Simulation summary

rev-vdW-DF2//r2SCAN+rVV10 gives the reaction Ru(EtCp)2 → C14H17Ru* + H* (by C-H scission; Ru(EtCp)2 = bis(ethylcyclopentadienyl)ruthenium) at a full inhibitor layer of trimethoxy(propyl)silane (bound by Si(nPr)(OMe)3 → SiC6H15O3* + ½ H2; 1.9 per nm²), less one molecule per cell, on clean ruthenium (0001) surface (lateral cell area: 1.57 nm²) (remark: not checked against measurements) a transition-state energy (relative to the separated reactants) of -0.83 eV, an activation barrier (from the adsorbed state) of 0.01 eV, a shift of the transition-state energy by the inhibitor (inhibited less uninhibited surface, each at its best site) of 1.01 eV and a reaction energy (from the separated reactants to the adsorbed products) of -1.52 eV. rev-vdW-DF2//r2SCAN+rVV10 predicts that the reaction O-H* + Ru(dmpd)2 → O-Ru(dmpd)* + Hdmpd (Ru(dmpd)2 = bis(2,4-dimethylpentadienyl)ruthenium) at a full inhibitor layer of bis(dimethylamino)dimethylsilane (bound by SiMe2(NMe2)2 + H* → SiC4H12N* + C2H7N; 2.1 per nm²), less one molecule per cell, on OH-terminated amorphous SiO2 (4.1 OH nm⁻²) (lateral cell area: 1.45 nm²) (remark: not checked against measurements; one patch of a glass that a learned potential made; the reference layer relaxed to a lower form; the slab has a lower form) has a transition-state energy (relative to the separated reactants) of 0.72 eV, an activation barrier (from the adsorbed state) of 1.43 eV, a shift of the transition-state energy by the inhibitor (inhibited less uninhibited surface, each at its best site) of 0.54 eV, a reaction energy (from the separated reactants to the adsorbed products) of -0.24 eV and a reaction energy (from the separated reactants to the separated products) of 1.14 eV. HSE06-D3(BJ)//r2SCAN+rVV10 gives the reaction N-H* + Ru(EtCp)2 → N-Ru(EtCp)* + EtCpH (Ru(EtCp)2 = bis(ethylcyclopentadienyl)ruthenium) at a full inhibitor layer of acetylacetone (enol) (bound by Hacac + NH2* → C5H7O2* + NH3; 3.4 per nm²) on amorphous Si3N4 with 4.3 NH2 and 4.3 NH per nm² (1.16 nm² cell) (remark: not checked against measurements; from a constrained structure, not a true saddle; its edge-sharing tetrahedra may be unusually reactive; one patch of a glass that a learned potential made; the slab has a lower form) a transition-state energy (relative to the separated reactants) of 5.98 eV, an activation barrier (from the adsorbed state) of 6.75 eV and a shift of the transition-state energy by the inhibitor (inhibited less uninhibited surface, each at its best site) of 4.30 eV.